r²SCAN run on Hf₀.₅Zr₀.₅O₂:Er (18.8 cat%) in the monoclinic P21/c phase with compensating V_O on 4.69% of sites, zero stress, one Hf₁₃Zr₁₃Er₆O₆₁ special quasirandom structure (SQS) (remark: not checked against measurements) finished: pseudocubic lattice parameter, shortest axis = 5.199 Å, length of the middle pseudocubic axis = 5.223 Å, largest pseudocubic lattice parameter = 5.347 Å
r2SCAN+rVV10 run on m-HfO₂(1̄11) surface (P21/c phase), with water at a chemical potential of -1.5 eV from a free molecule's energy at 0 K, lowest termination found (remark: not checked against measurements) finished: water coverage = 2.3 H2O per nm²
scalar-relativistic PBE0 run on an isolated pair of neutral Ge and As atoms, lowest electronic state found, head-on collision, by centre-of-mass energy (remark: not checked against measurements) finished: internuclear separation at closest approach for E = 1 eV = 1.700 Å, internuclear separation at closest approach for E = 3 eV = 1.631 Å, internuclear separation at closest approach for E = 10 eV = 1.481 Å, internuclear separation at closest approach for E = 30 eV = 1.276 Å, internuclear separation at closest approach for E = 100 eV = 1.018 Å, internuclear separation at closest approach for E = 300 eV = 0.803 Å
PBEsol on HSE06 geometries run on ordered Hf₀.₅Zr₀.₅O₂ (Pc), V_O–V_Zr center, polar orthorhombic phase, Hf and Zr in alternate (001) planes, charge -1, spin 1/2, on the O site with 1 Hf and 2 Zr at a mean 2.11 Å, about C1 symmetry, nucleus: Zr with 8 O at 2.04 to 2.73 Å, 2.73 Å from the atom with the most spin (remark: this charge is never the stable one) finished: ⁹¹Zr quadrupole coupling constant CQ = -22.3 MHz, Voronoi spin population of the atom = -0.007 electrons
HSE06 run on titanium-doped Hf₀.₅Zr₀.₅O₂ in the polar Pca2_1 phase, Ti on 6.25% of cation sites, zero stress, one Hf₁₅Zr₁₅Ti₂O₆₄ special quasirandom structure (SQS) (remark: not checked against measurements) finished: calculated energy gap (counting any defect levels) = 4.8 eV
r2SCAN+rVV10 run on Pt_3 on single-layer WSe₂, no reaction with the surface (remark: this method missed its lab check) finished: energy of the heaped or upright form less the flat-lying form = -0.69 eV
r²SCAN run on B on the Si sublattice at the Σ5 (310)[001] symmetric tilt GB of NiSi₂ with the fluorite structure, 0.92 nm² per solute atom (remark: not checked against measurements) finished: ΔE_seg for the lowest-energy segregation site, bulk NiSi₂ substitutional reference (negative = attractive) = -0.98 eV
ωB97X-D3(BJ) run on gaseous SiH3(dmae)⁺, doublet, rearranged, cation of: (2-dimethylaminoethoxy)silane finished: Hirshfeld charge on Si = 0.34 e, Hirshfeld atomic spin population of silicon = 0.78
B3LYP-D4/C-PCM run on intermediate in the aqueous cleavage of the Si-Si bond of SiH2(OH)-SiH(SiH3)2 (a cluster model of silicon) by water, 3 further explicit waters, in pure water, direct path with no adduct; at this point: with the bond broken and a new group on the center finished: Si–Si_LG distance (LG: leaving group) = 4.903 Å
r2SCAN+rVV10//rev-vdW-DF2 run on reaction cyclo[CH(SiH2)CHCHCHCH]* → (Cp)* + SiH2* on Sc/Si-terminated ScSi(010) (axes c < a < b) (remark: not checked against measurements; the program warned about an electronic state) finished: ΔE of reaction with adsorbates at infinite separation = -0.90 eV
PW6B95-D3(BJ)//ωB97X-D3(BJ) run on gas-phase reaction Si(CH3)2(N(CH3)2)2 + SiCl(OSiH3)3 → SiCl(CH3)2(N(CH3)2) + Si(OSiH3)3(N(CH3)2), second reactant: a molecular model of a chloride; surface modeled: silica (remark: not checked against measurements; part of the path wasn't followed, so the barrier may be higher) finished: enthalpy of the singlet transition state relative to the separated reactants at 298 K = 72.7 kJ/mol
RPBE run on interstitial C at the Σ9(221)[11̄0] STGB in CsCl-type RuAl, 1.25 solutes per nm² of boundary (remark: not checked against measurements) finished: segregation energy at the most favorable site relative to the corresponding bulk RuAl site, negative if segregating = -0.87 eV
LDA run on polar orthorhombic (Pca21) HfO2 with Al on 6.25% of the cation sites and Ta on 6.25% of the cation sites, (001) film at 0% biaxial strain, one quasi-random Hf28Al2Ta2O64 cell, single domain, axis 1 the long one and 3 along the polarization as counted from fluorite (remark: not checked against measurements) finished: elastic constant C44 = 91 GPa, elastic constant C55 = 90 GPa, elastic constant C66 = 130 GPa
PBEsol ΔSCF on r2SCAN+rVV10 geometries run on bare Mo(110), surface Mo atom (bonded to H and 10 Mo, and to S of the adsorbate; 0.1 Å above the adsorbate-free surface's top heavy atom) beside reacted HexSH (split into C6H13S (on Mo) and H (on Mo)), coverage 0.89 per nm² (remark: its lab check passed, but had no case like this; other products may be lower) finished: Mo 3d5/2 core-level binding energy relative to EF (calibrated against one experimental peak) = 227.85 eV, Mo 3d5/2 relative binding energy (substrate line set to zero) = -0.04 eV
HSE06 on r2SCAN geometries run on a-InGaZnO₄ cooled at a rate of 3 × 10¹² K/s, Ga atom (bonded to 4 O at 1.83 to 1.85 Å), no defects, quench #1 (remark: such values missed their lab check; a learned potential made the glass) finished: ⁷¹Ga NMR quadrupolar coupling parameter C_Q = 24.3 MHz
ωB97M-V//ωB97X-D3(BJ) run on gaseous MoF2(NH2)⁺, cation of: amidodifluoromolybdenum finished: spin multiplicity of the ground state = 3